DFT results

With rVV10, we obtain for Fe_Ga (site 4 of 5) in Ga5Al3Te3Se5 [P3m1] (site fraction 1/15) (remark: doubtful: the moment doesn't fit the electron count, so bands are partly filled on this k-mesh) a net magnetic moment of the simulation cell (spin only) of 4.123 μ_B and a maximum local spin moment of 3.239 μ_B.
Calculations on Y3ScAl4 [Im-3m] with SevenNet-0 (machine-learned potential) yield an average volume per atom of 23 Å³ per atom.
With r2SCAN meta-GGA, we obtain for a KIrS2(11-20) slab [P-3m1] (14.7 Å thick film) an ionisation energy of 3.5 eV.
With GW (G₀W₀@r²SCAN), we obtain for Ga5As4Sb [I-4] a computed largest energy gap near the Fermi level of 1.225 eV and a computed energy gap between occupied and unoccupied states of 1.225 eV.